DFT results

rhombohedral aluminium fluoride, Sb_Al, chemical potentials referenced to the elemental phases | rev-vdW-DF2 with HSE06 band edges (remark: not checked against measurements) | defect formation energy with EF halfway between the VBM and CBM 6.98 eV | most stable charge state with the Fermi level at midgap 0.00 e